Ba7Au2N2 (C2/m, No. 12) by r2SCAN => saturation magnetic polarisation Js 0.010 T, spin polarization at the Fermi level 14 %
KPuGeSe4 (P21, No. 4) by r²SCAN+rVV10 => saturation magnetic polarisation Js 0.29 T
Li2PuF8 (C2/m, No. 12) by r2SCAN => saturation magnetic polarisation Js 0.17 T
NaCr(CO3)2 (R-3, No. 148) by r²SCAN+U => saturation magnetic polarisation Js 0.34 T
Ba8NiRh2 (C2/m, No. 12) by r²SCAN+rVV10 => saturation magnetic polarisation Js 0.010 T, spin polarization at the Fermi level -10 %
CsGeVF6 (P1, No. 1) by r²SCAN+U => saturation magnetic polarisation Js 0.14 T
TiNi15Al4 (P4/mmm, No. 123) by r2SCAN => saturation magnetic polarisation Js 0.18 T, spin polarization at the Fermi level -69 %
Na5PuO6 (C2/m) by r2SCAN => saturation magnetic polarisation Js 0.076 T